crystal; symmetry; system; theory; remark; result
Ba2O6SnTi; Fm-3m, cubic; Fe dopant on a Ti site (Fe_Ti), sublattice concentration 1/4; DFT-PBE; -; "a 8.185 Å; average bond length at the dopant site (6 nearest neighbors) 1.982 Å; change in average atomic volume -0.284 %"
Na2CuF4; P21/c; -; DFT-r2SCAN; -; formation energy per atom -2.51 eV/atom
As2BaCuZn; I-4m2, tetragonal; Hf dopant on a Ba site (Hf_Ba), sublattice concentration 1/5; DFT-PBE; -; substitutional energy 1.56 eV
ordered In0.25Ga0.75Se0.75S0.25; P3m1, trigonal; -; PET-MAD-S 1.6+D3(BJ) (machine-learned potential); -; "VRH shear modulus G 19.40 GPa; E_Hill 48.76 GPa; C11 93.02 GPa; C12 26.74 GPa; C13 10.46 GPa; C33 44.55 GPa"
PtS4Sn; P2/m, monoclinic; two-dimensional structure, number of layers: 2; HSE06@PBE; -; ionization potential (IP) 6.71 eV
VSnS3Se; P21/m; sheet, 1 layer; PBE+D3(BJ); doubtful; electron work function 5.65 eV
BiNa; P4/mmm, tetragonal; (110) face, t_film = 4.8 Å; r2SCAN+D4; -; density of states within about 0.2 eV of the Fermi energy 0.253 states/eV per atom
YScAlN3; Pmmm; -; DFT-PBE; doubtful: the cell and its end members may not have kept one structure; mixing energy relative to YSc2N3 and YAl2N3 in the Pmmm structure 17.99 meV atom⁻¹